the second transition state in the aqueous cleavage of the Sc-O bond of ScF2(H2O)-OSc(OH)2(H2O) (a cluster model of Sc2O3) by HF2⁻, 3 further explicit waters, etchant at 1 mol/L, a path on which the metal first binds the new group; at this point: Sc-F forms by ωB97M-V/SMD//B3LYP-D4 -> Sc-O Wiberg bond order (bond to the leaving group) 0.43, intrinsic atomic orbital charge on the central Sc 1.46 e, intrinsic atomic orbital charge on the leaving O -0.84 e, Sc-F Wiberg bond order (forming bond) 0.05